Calculated properties

aqueous half-reaction [WO2F(OH)(H2O)2] + e⁻ ⇌ [WOF(OH)3]⁻ + H2O / r2SCAN-D4/SMD//B3LYP-D4 with no outer waters and a literature proton hydration energy (remark: the same calculation in ωB97M-V/SMD missed its lab check; the method's mean absolute error on like measurements is 0.26 V) / standard reduction potential vs SHE: -0.90 V
aqueous half-reaction [Ni(H2O2)(O2)(H2O)4]⁺ + e⁻ ⇌ [Ni(HO2)2(H2O)4], ligand, in any protonation state: peroxide / ωB97M-V/SMD//B3LYP-D4 with no outer waters and a literature proton hydration energy (remark: this method missed its lab check; the method's mean absolute error on like measurements is 0.49 V; a ligand is largely a radical, so the oxidation state is only formal) / standard reduction potential vs SHE: 0.35 V
aqueous half-reaction [GeF(OH)3(H2O)] + 2 H⁺ + 2 e⁻ ⇌ [GeF(OH)(H2O)2] + H2O / DLPNO-CCSD(T)/CBS//B3LYP-D4 plus ωB97M-V/SMD solvation with no outer waters (remark: the same calculation in ωB97M-V/SMD missed its lab check; the method's mean absolute error on like measurements is 0.29 V) / standard reduction potential vs SHE: -0.17 V
aqueous half-reaction [VO3F]²⁻ + H2O + H⁺ + e⁻ ⇌ [VOF(OH)3]²⁻ / ωB97M-V/C-PCM//B3LYP-D4 with no outer waters (remark: the same calculation in ωB97M-V/SMD missed its lab check) / standard reduction potential vs SHE: 0.58 V
aqueous half-reaction [TeOF4(OH)]⁻ + 2 H⁺ + 2 e⁻ ⇌ [TeF4(OH)]⁻ + H2O / ωB97M-V/SMD//B3LYP-D4 with 12 explicit outer waters plus a DLPNO-CCSD(T) correction found without them (remark: the method's mean absolute error on like measurements is 0.08 V) / standard reduction potential vs SHE: 1.16 V
one-electron reductive loss of 3 H2O from aqueous [Cu(C7H6N2)(H2O)5]²⁺ giving [Cu(C7H6N2)(H2O)2]⁺, ligand, in any protonation state: benzimidazole / PBE0-D3(BJ)/SMD//B3LYP-D4 with 12 explicit outer waters (remark: the method's mean absolute error on like measurements is 0.19 V) / standard reduction potential vs SHE: 0.39 V
the aqueous half-reaction [GeF(OH)5]²⁻ + 2 H⁺ + 2 e⁻ ⇌ [GeOF(OH)]²⁻ + 3 H2O / r2SCAN-D4/SMD//B3LYP-D4 with 12 explicit outer waters (remark: the method's mean absolute error on like measurements is 0.30 V) / standard reduction potential vs SHE: -0.46 V
aqueous [WO2F4]²⁻/[WOF4(OH)]²⁻ couple with H⁺ uptake / PBE0-D3(BJ)/SMD//B3LYP-D4 with no outer waters (remark: the same calculation in ωB97M-V/SMD missed its lab check; the method's mean absolute error on like measurements is 0.38 V) / standard reduction potential vs SHE: -0.54 V